crystal, space group, theory, remark, total magnetic moment per atom [μ_B/atom]
LiCuAl2Se2S2, C2, HSE06, -, 0.00
NaPb14GdS16, I4/mmm, r2SCAN+rVV10, the magnetic order is undecided, 0.22
AcCu2Si2, I4/mmm, r²SCAN, -, 0.00
GaTi4VO12, Pmma, r2SCAN+rVV10, -, 0.00
Lu2Se2S, R-3m, rev-vdW-DF2, -, 0.00
Mn2C, P-31m, r²SCAN, -, 1.76
Zn2GaSbN4, P-3m1, r2SCAN+rVV10, -, 0.00
BaLa3Cu20Au4, Pm, PBEsol, -, 0.00
LiLa2YTa2O8F4, C2/c, r²SCAN, -, 0.00
Na2Li2Ru7Ga2Al6, I4/mmm, r2SCAN+rVV10, -, 0.00
SrBr2, Pa-3, r2SCAN+rVV10, -, 0.00
Sc2TiO5, P2_1/c, HSE06, -, 0.00
Mo6Se7, R3, r²SCAN, -, 0.00
CaGa2O4, P2_1/c, r²SCAN, -, 0.00
IrPtB2, Pmma, r²SCAN, -, 0.00
NiZnAs, P4/nmm, r²SCAN, -, 0.00